Crystal, Space group, Case, Method, Result, experimental value
ordered SnSe0.375S0.625, Cm, -, rev-vdW-DF2, electron effective mass 0.22 m_e, -
cuprite-type Ag2O, -, "neutral silver monovacancy, 48-atom cell", r2SCAN, calculated widest gap in the density of states around E_F 0.351 eV; calculated electronic gap between occupied and empty levels 0.000 eV, undoped Ag2O (Pn-3m): band gap = 1.2 eV (approximate value)